Simulation summary

We ran PBE on YPb2 (Cmcm) and found that its ΔEf is -0.40 eV/atom. In experiments on YPb2 (phase not stated), the formation enthalpy is -111.7 kJ/mol (direct isoperibol calorimetry).